Computed values

Within PBEsol ΔSCF on r2SCAN+rVV10 geometries, a surface Ti atom (bonded to 6 Si, and to N, O and C of the adsorbate; level with the adsorbate-free surface's top heavy atom) beside reacted Co(CO)3(NO) (split into C3CoO3 (on Si and Ti), N (on Si and Ti) and O (on Si and Ti)) on clean C54-TiSi2(001) (surface coverage 0.64 nm⁻²) (remark: its lab check passed, but had no case like this; the thin slab distorts; the surface is metastable, as it has a lower form; its calibration, in a metal, may not carry over; other products may be lower) is found to have a Ti 2p3/2 core-level binding energy (CLBE, Fermi-level reference, aligned to one measured peak) of 454.04 eV.
Within r2SCAN ΔSCF on r2SCAN+rVV10 geometries, a surface Ti atom (bonded to 5 O, and to O of the adsorbate; 0.8 Å below the adsorbate-free surface's top heavy atom; one of 2 alike) beside intact adsorbed RuO4 on bare TiO2 anatase (101) surface (surface coverage 0.86 nm⁻²) (remark: its lab check passed, but had no case like this; its calibration, in a metal, may not carry over; less sure for a transition metal in a compound) is found to have a Ti 2p3/2 core-level binding energy (CLBE, from the surface's pre-adsorption vacuum level, aligned to one measured peak) of 463.29 eV.